Computed values

With rev-vdW-DF2, we obtain for WMoTe4 [P-6m2] (external pressure of 3 GPa) (remark: doubtful) a theoretical direct band gap of 0.979 eV.
With r2SCAN+rVV10, we obtain for Ge4Se3Te [Pm] (biaxially strained by -2% in the (001) plane) a theoretical direct band gap of 0.861 eV.
Calculations on TiBi2S6 [Fdd2] with PW91 yield a theoretical direct band gap of 1.131 eV.
With GW (G0W0 from PBE), we obtain for B1 ZnO (biaxially strained by -1% in the (001) plane) a theoretical direct band gap of 3.420 eV. Measurements on unstrained ZnO (P63mc) find a band gap of 3.2 eV (bulk).
With GW (G0W0 from PBE), we obtain for TiSnS4 [P-3m1] a theoretical direct band gap of 1.580 eV.
With SCAN, we obtain for Sc3In3GaN7 [R3m] (biaxially strained by +0.75% in the (0001) plane) a theoretical direct band gap of 1.367 eV.
Calculations on Mg3Al2N4 [C2/c] (biaxially strained by -2.25% in the (010) plane) with HSE06@PBE yield a theoretical direct band gap of 4.198 eV.
With HSE06@PBE, we obtain for Mo4S5Te3 [Pm] a theoretical direct band gap of 1.491 eV.
With HSE06@PBE, we obtain for InGaS2 [P-6m2] (at the lattice parameters of InGaSe2) a theoretical direct band gap of 1.193 eV.
Calculations on AlGa2P3 [P3m1] (at the lattice parameters of AlGa2As3) with PBEsol yield a theoretical direct band gap of 1.090 eV.
Calculations on TiSi3O8 [P3m1] (biaxially strained by +4.5% in the (10-10) plane) with LDA yield a theoretical direct band gap of 3.718 eV.
Calculations on a sheet of ZrSSe (at the lattice parameters of SnSSe) with r2SCAN yield a theoretical direct band gap of 1.606 eV.